Computed values

Within DFT-HSE06, O-site N (N_O) in monoclinic ZrO2 (space group P2_1/c) (charge 0, spin 1/2, on the O site with 3 Zr at a mean 2.09 Å, about C1 symmetry, nucleus: Zr with 6 O at 2.07 to 2.28 Å and 1 N at 2.12 Å, 2.12 Å from the atom with the most spin) (remark: this charge is never the stable one; the isotropic part lacks core polarization) is found to have a ⁹¹Zr anisotropic hyperfine coupling constant b (A∥ = a + 2b) of -1.83 MHz.
The band of the rock of CH3 bonded to Si (mixed with the antisymmetric Si-C stretch of CH3 bonded to Si; the 3rd highest in wavenumber of 3 such; 3 modes per cell) at the reacting site after the step O-H* + SiMe3(NMe2) → O-SiMe3* + HNMe2 on hydroxylated monoclinic HfO2(-111), with 2.3 terminal OH and 2.3 bridging OH per nm² (1.3 nm² cell) was studied in DFT-PBEsol (remark: such values missed their lab check in r2SCAN+rVV10; the product may have lower forms), where its harmonic vibrational frequency (intensity-weighted average) equals 658 1/cm.
Within transition-state theory on r2SCAN+rVV10, one CO molecule in OSG network (SiCOH) of composition Si32C16O48H32 whose bridging units are 25% CH2 (at the bottleneck of a single glass model, ring made of 8 Si, 2 C and 6 O, centered 1.32 Å from the nearest atom of the undeformed glass, closest gas–glass pair O–H at 2.35 Å) (remark: not checked against measurements; the glass is a bond-switching model; the top is approximate, as no saddle converged; uncertain by an order of magnitude or more; a real film may be far more permeable) is found to have a log_10 of the 25 °C dilute-gas permeability through that cell, expressed in mol s⁻¹ m⁻¹ Pa⁻¹ of -23.8, a log_10 of the 200 °C dilute-gas permeability through that cell, expressed in mol s⁻¹ m⁻¹ Pa⁻¹ of -20.5 and a log_10 of the 400 °C dilute-gas permeability through that cell, expressed in mol s⁻¹ m⁻¹ Pa⁻¹ of -18.8.
Within PBEsol on r2SCAN+rVV10 geometries, a SrTiO3–BaTiO3 perovskite superlattice with (111) orientation (3 and 1 cation planes in turn, stress-free, space group Cm, pseudocubic axes a ≤ b ≤ c) (remark: not checked against measurements) is found to have a ⟨Z*aa⟩ of Sr of 2.57 e, a site-averaged b-axis Born effective charge of strontium of 2.57 e, an average c-axis Born charge of strontium of 2.58 e, a ⟨Z*aa⟩ of Ba of 2.75 e, a site-averaged b-axis Born effective charge of barium of 2.75 e and an average c-axis Born charge of barium of 2.75 e.
Within DD-PBE0, V_O in amorphous In-Ga-Zn-O (In:Ga:Zn = 1:3:2 at. ratio) (number of atoms: 168, sample index: 2) (remark: a learned potential made the glass; not checked against measurements; corrected for the glass's own relaxation) is found to have an energy separation EC − ET for the +2/0 transition between the lowest-energy sites of the two charge states of 0.40 eV.
gaseous Co(acac)(C2H4)2 (acac: acetylacetonato) was studied in PBE0-D3(BJ) (remark: a ground state's spin is unsure), where its shortest Co-O distance, centre to ligand equals 1.922 Å, its r_max(Co–O), central atom to ligand equals 2.025 Å, its shortest Co-C distance, centre to ligand equals 2.059 Å, its r_max(Co–C), central atom to ligand equals 2.153 Å, its intrinsic atomic orbital charge on the central Co equals 1.10 e and its net Bader charge on the Co center equals 0.99 e.
Within harmonic transition-state theory on optB88-vdW//rev-vdW-DF2, the splitting of Ta(CH3)3* into Ta(CH3)2* and CH3* on the TaSi2(10-12) surface with silicon as the outermost layer (remark: the same calculation in rev-vdW-DF2 missed its lab check on barriers; the surface itself rearranges) is found to have a 200 °C forward rate constant, log10(k/s⁻¹) of 9.1, a 300 °C forward rate constant, log10(k/s⁻¹) of 9.9 and a 400 °C forward rate constant, log10(k/s⁻¹) of 10.5.
interstitial oxygen in amorphous indium gallium zinc oxide (In:Ga:Zn = 1:3:6) (at a site where it relaxes in charge state 0 to a peroxide ion, with O–Zn bonds of 1.92, 1.95 and 2.24 Å on one O and 1.98 and 2.10 Å on the other) was studied in DD-PBE0 (remark: a learned potential made the glass; not checked against measurements, and a related check on crystals missed; a single hole may be bound too weakly; one site in one model; includes a lasting rearrangement of the glass), where its (0/-) charge transition level below the CBM equals 1.02 eV, its (-/2-) charge transition level below the CBM equals 2.03 eV, its acceptor ionization energy (0/-) equals 2.92 eV and its (-/2-) charge transition level above the VBM equals 1.91 eV.
Within DFT-r2SCAN, Si-site B at the coincidence heterointerface of CoSi2(111) (Si termination) with TaN(0001) (WC prototype, N termination) (substituting on the most open Si site, one solute atom per 0.86 nm², matched at 7:12 surface cells, rotated by 10.9°, TaN strained by -2.2% and -2.2%) (remark: not checked against measurements; an idealized interface, with no sites tried inside the TaN; a lower structure may exist; the clean interface may be only metastable) is found to have an impurity segregation energy with respect to a substitutional lattice site in bulk CoSi2 (negative if bound) of -0.49 eV.
the reaction HCl* → Cl* + H* on Mo(321) precovered with 9.0 Cl per nm² (1.11 nm² cell) was studied in optB88-vdW//rev-vdW-DF2 (remark: the same calculation in rev-vdW-DF2 missed its lab check on clean surfaces' barriers; the layer rearranges into a higher form than its reference, and a lower one may exist; the saddle is mainly another motion than the bond's breaking), where its forward activation barrier from the adsorbed reactant equals 0.64 eV, its reverse activation barrier from the separately adsorbed products equals 1.81 eV and its apparent activation energy relative to the gas-phase reactant equals 0.38 eV.
Within r2SCAN+rVV10, a t-Hf0.5Zr0.5O2 (101) slab in vacuum (P42/nmc, 5 cation layers) (indices defined for lattice constants 3.6, 3.6, 5.2 Å, hafnium and zirconium occupying alternate planes, double-sided adsorption with 1 NH3 per side in a 45 Å² cell) (remark: not checked against measurements; it may have no barrier to the lower form; sensitive to the arrangement of H; only metastable) is found to have a ⟨dM–O⟩ for μ_4-O at the lower-E_vac surface of 2.22 Å and a mean Bader (AIM) charge per O atom bonded to 4 cations at the face whose vacuum level lies lower of -1.34 e.
Within DFT-r2SCAN, an O atom (bonded to 3 In; 3.24 Å from the defect) at an O vacancy holding one H (charge -1; as H on metal; the missing O was bonded to 1 In and 2 Zn; nearest metals Zn at 1.2 Å, In at 1.9 Å, Zn at 2.1 Å, Ga at 3.1 Å and Zn at 3.7 Å) in low-density amorphous InGaZnO4 (5.53 g/cm³) (remark: not checked against measurements; a learned potential made the glass; metals trap two of the electrons, and in HSE06 such forms are almost never as stable as charge +1; includes a lasting rearrangement of the glass; without the cell's charged background, about 0.2 eV higher per unit of positive charge; with the core hole its sign may differ) is found to have an initial-state O 1s core-level shift (CLS) from the mean O binding energy in the defect-free film of -0.62 eV and a change in the atom's initial-state O 1s binding energy on introducing the defect of -0.05 eV.
a pair of neutral Ni and Br atoms in vacuum (lowest state found, E(AB) − E(A) − E(B)) was studied in scalar-relativistic ωB97M-V (remark: not checked against measurements), where its interatomic potential energy U(r) at r = 1.2 Å equals 37.30 eV, its interatomic potential energy U(r) at r = 1.3 Å equals 22.36 eV, its interatomic potential energy U(r) at r = 1.4 Å equals 12.80 eV, its interatomic potential energy U(r) at r = 1.5 Å equals 6.625 eV, its interatomic potential energy U(r) at r = 1.6 Å equals 2.636 eV and its interatomic potential energy U(r) at r = 1.8 Å equals -1.549 eV.
(Y, F) co-substituted perovskite BaTiO3 (1 Y on Ti sites and 1 F on O sites per 8 formula units) (most stable configuration found, fully relaxed, P1 symmetry, pseudocubic a ≤ b ≤ c) was studied in r2SCAN+rVV10 (remark: not checked against measurements; the cell is polar, so this may be a frozen ferroelectric's response; includes local shifts around the defects), where its point-charge polarization with formal ionic charges equals 16.6 μC/cm².
Sb on Ge's site next to a vacancy of Ge in diamond-cubic Ge (space group Fd-3m) (net spin 2 μB at charge -1 and 1 μB at charge -2) was studied in DFT-HSE06 (remark: the spin is unsure; depends on the cell's size), where its (-/2-) charge transition level above the VBM equals 0.36 eV and its (-/2-) charge transition level below the CBM equals 0.43 eV.
Within ωB97M-V//ωB97X-D3(BJ), CdBr⁻ → Br⁻ + Cd (gas phase) (remark: not checked against measurements) is found to have a fragmentation energy at 0 K of 0.61 eV.
Within HSE06 (relaxed in HSE06), N on O's site in amorphous In-Ga-Zn oxide (In:Ga:Zn = 2:1:3) (at an O site originally bonded to Zn at 1.89 Å, In at 2.05 Å, In at 2.12 Å) (remark: a learned potential made the glass; not checked against measurements, and a related check on crystals missed; the RPA puts such levels lower in energy; one site in one model) is found to have a (+/-) charge transition level below the CBM of 0.21 eV.
Within LDA + Landauer transport, substitutional Mn on Al sites at the Σ3 (112)[1-10] STGB in CsCl-structured NiAl (GB solute coverage = 4.98 atoms nm⁻²) (remark: the same calculation in r2SCAN missed its lab check on pure metals' clean boundaries; what a magnetic solute adds depends strongly on the functional; may not be converged) is found to have a spin-up areal resistance of 0.802 fΩ m² and a RA_↓ of 1.53 fΩ m².
Within r2SCAN+rVV10, the reaction Si-O + H2 → Si-H + H-O of one molecule with one Si-O bond in amorphous SiO2 with one OH group to six Si (modelled as Si36O75H6) (at one 1.63 Å bond picked for a low product, with the attacked Si bonded to 4 O, and the leaving O to 2 Si at an angle of 125° to the bond, at the transition state) (remark: the glass is a bond-switching model) is found to have a wavenumber of the imaginary mode with the remaining glass immobilised of 1061 1/cm, a distance of the departing oxygen atom from the attacked silicon atom of 1.82 Å, an interatomic distance from the attacked Si center to the attacking H of the reacting molecule of 1.70 Å, a H(attacking)–H(transferred) distance of 1.18 Å and an interatomic distance between the departing O and the migrating H of 1.11 Å.
Within scalar-relativistic LDA, a pair of neutral Mg and S atoms in vacuum (b = 0 trajectory on the lowest electronic state found, as a function of relative translational energy) (remark: not checked against measurements) is found to have a r_min(E = 1000 eV) of 0.3868 Å and a r_min(E = 3000 eV) of 0.2361 Å.
the gas-phase dissociative ionization e⁻ + SiF4(py) → SiF3(py)⁺ + F + 2 e⁻ (py: pyridine) was studied in B2GP-PLYP-D3(BJ)//ωB97X-D3(BJ) (remark: not checked against measurements), where its thermochemical threshold Eth(0 K) equals 11.39 eV.
Within LAK on r2SCAN geometries, a Zn atom (bonded to 4 O; 2.59 Å from the defect) at interstitial H (charge -1; as a hydroxyl; nearest metals Zn at 2.4 Å, Zn at 2.6 Å, Zn at 2.7 Å, Zn at 2.7 Å and Zn at 2.9 Å) in amorphous ternary oxide containing indium and zinc in a mole ratio of 1 to 1 (remark: such values missed their lab check; a learned potential made the glass; it may ionize in a larger cell; metals trap two of the electrons, and in HSE06 such forms are almost never as stable as charge +1; includes a lasting rearrangement of the glass) is found to have an electric quadrupole interaction constant C_Q(⁶⁷Zn) of 28.2 MHz.
Within LC-ωPBE-D3(BJ)/SMD//B3LYP-D4, the aqueous cleavage of the Si-N bond of Si(NHSiH3)2(NH2)-NHSiH3 (a cluster model of silicon nitride) by acid hydrolysis with H3O⁺ (3 further explicit waters, etchant at 1 mol/L, associative path) (remark: this method missed its lab check; in ωB97M-V/SMD it lies below a neighboring minimum, so is no barrier from that side) is found to have a Gibbs free energy change from the isolated reactants to the second transition state (hydrogen transfer) at 25 °C of 8.2 kJ mol⁻¹.
Within r2SCAN+rVV10, the band of the C-C stretch of CH3 bonded to C (mixed with the rock of CH3 bonded to N; rock of CH3 bonded to C; one mode per cell) at the reacting site after the step Si-H* + Hf(NEtMe)4 → Si-NEtMe* + HfH(NEtMe)3 on Si(100)-(2×1), with one H on each dimer atom (1.2 nm² cell) (remark: the product may have lower forms) is found to have a harmonic wavenumber of 918 1/cm and a harmonic frequency with H replaced by D of 764 1/cm.
Within optB88-vdW//PBE0-D3(BJ), the gas-phase reaction AlH(CH3)Cl → AlH(CH3) + Cl (remark: not checked against measurements) is found to have a ΔH_rxn at 298 K of 488.8 kJ mol⁻¹.
An O atom (bonded to 1 In and 2 Ga; 2.58 Å from the defect) at an O vacancy (charge +2; the missing O was bonded to 2 Ga and 1 Zn; nearest metals Zn at 1.6 Å, Ga at 2.4 Å, Ga at 2.7 Å, Zn at 3.5 Å and Ga at 3.5 Å) in amorphous multicomponent oxide with In, Ga and Zn cations in a mole ratio of 2:3:1 was studied in HSE06 on r2SCAN geometries (remark: such values missed their lab check; a learned potential made the glass), where its electric quadrupole coupling constant C_Q of the O-17 nucleus equals 4.77 MHz.
Within HSE06 on r2SCAN+rVV10 geometries, 2H-MoSe2:Cl (P63/mmc, [Cl] = 6.7×10²⁰ cm⁻³, 2.08% of Se sites) (bulk layered structure, periodically repeated neutral impurities, r2SCAN+rVV10 lattice of the pure host, spin-orbit coupling not included) (remark: not checked against measurements; its carriers are neither clearly free nor bound; the conduction band edge is ill-defined) is found to have a ΔEC on doping, lowest sublevel of the split edge of -0.129 eV, an unfolding weight of the lowest-energy CBM sublevel of 39 %, a dopant-induced shift of the second-lowest CBM sublevel of 0.004 eV and a spectral weight of the second-lowest CBM-derived level of 59 %.
The reaction Al(HCOO)* + 2 F* → Al vacancy + AlF2(HCOO)(g) at a top Al atom (originally bonded to 4 F and 2 O) on amorphous-phase AlOF (on a reconstructed surface, cell area 1.39 nm²) was studied in ωB97M-V//r2SCAN+rVV10 (remark: not checked against measurements; one site of one small amorphous model), where its ΔE_des of the etch product equals 5.90 eV.
The band of the symmetric N-H stretch of NH2 bonded to two Ru (one mode per cell) at the reacting site after the step NH3 → NH2* + H* (NH3 dissociates at a bond to H) on clean Ru(0001) (A_cell = 1.0 nm²) was studied in r2SCAN+rVV10 (remark: such values missed their lab check in r2SCAN+rVV10; the product may have lower forms), where its harmonic wavenumber equals 3406 1/cm, its anharmonic wavenumber ν̃_anh (Morse approximation) equals 3237 1/cm and its harmonic frequency with H replaced by D equals 2460 1/cm.
the 180° wall between polar domains on the (10-10) plane of wurtzite Al0.667Zn0.167Ti0.167N (zigzag IDB*, single disorder realization, 216 sites) was studied in r2SCAN+rVV10, where its mean bond distance around Al atoms in the domain interior equals 1.895 Å, its mean bond distance around Zn atoms in the domain interior equals 2.028 Å, its mean bond distance around Ti atoms in the domain interior equals 1.927 Å, its average bond length of Al at the domain wall equals 1.891 Å, its average bond length of Zn at the domain wall equals 2.021 Å and its average bond length of Ti at the domain wall equals 1.938 Å.
CsCl-type LaTl (space group Pm-3m) (cell and coordinates from the r²SCAN meta-GGA) was studied in PBEsol + Boltzmann transport with a constant mean free path (remark: the same calculation in r2SCAN missed its lab check; the mean Hall coefficient's sign depends on the scattering that is assumed), where its weak-field ordinary Hall coefficient at 295 K equals -0.212 ×10⁻¹⁰ m³/C.
Within RPBE//rev-vdW-DF2, the reaction SiClF2* → SiF2* + Cl* on Si/Ti-terminated C54-TiSi2(131) (axes a < b < c) is found to have a forward activation barrier from the adsorbed reactant of 0.00 eV.